DFT results

When F-43m GaP containing 7.7×10²⁰ cm⁻³ of Sc_Ga defects (3.12% of Ga sites) (periodic array of neutral dopants, at the undoped r2SCAN lattice, no spin-orbit coupling) is calculated with LAK on r²SCAN geometries (remark: the same calculation in HSE06 missed its lab check), the computed doping-induced change in the separation of the host-like conduction and valence band edges is -0.115 eV.

When R3m InGaZnO₄ with W substituted for 6.25% of the Ga atoms (7.7×10²⁰ cm⁻³) (crystal with Ga and Zn in separate layers, periodic array of neutral dopants, at the undoped r2SCAN lattice, site symmetry 3m, no spin-orbit coupling) is calculated with r²SCAN (remark: the same calculation in HSE06 missed its lab check; another form is close in energy, and other methods may prefer it), the computed doping-induced change in the separation of the host-like conduction and valence band edges is 0.035 eV.

When HfS₂:Nb (space group P-3m1) with Nb substituting 4.17% of Hf, [Nb_Hf] = 6.2×10²⁰ cm⁻³ (bulk layered crystal, periodic array of neutral dopants, at the undoped r2SCAN+rVV10 lattice, site symmetry 2/m, no spin-orbit coupling) is calculated with r²SCAN on r²SCAN+rVV10 geometries (remark: not checked against measurements; another form is close in energy, and other methods may prefer it; other states lie between the host-like edges), the computed doping-induced change in the separation of the host-like conduction and valence band edges is -0.108 eV.

When 2H-phase MoS₂ (P63/mmc) with 2% Zr-for-Mo substitution (dopant concentration 3.7×10²⁰ cm⁻³) (bulk layered crystal, periodic array of neutral dopants, at the undoped r2SCAN+rVV10 lattice, no spin-orbit coupling) is calculated with TASK on r²SCAN+rVV10 geometries (remark: not checked against measurements; the band edge that is followed isn't the host's outermost in this method; its carriers just fill a band of the ordered array, and might be free in a random alloy), the computed doping-induced change in the separation of the host-like conduction and valence band edges is -0.077 eV.